Task: estimate the PBEsol on HSE06 geometries result for a defect pair of carbon incorporated on the boron sublattice and oxygen incorporated on the nitrogen sublattice in cubic BN (charge +1, spin 1/2, about C3v symmetry, nucleus: B with 1 O at 1.53 Å and 3 N at 1.53 to 1.55 Å, 2.91 Å from the atom with the most spin, mean of 3 alike).
Answer: ¹¹B isotropic HFCC -1.19 MHz, axial part b of the boron-11 hyperfine tensor (where A∥ = a + 2b) 1.06 MHz, ¹¹B nuclear quadrupole coupling eQV_zz/h 1.31 MHz and spin-up minus spin-down electron count in the atom's Voronoi cell 0.002 electrons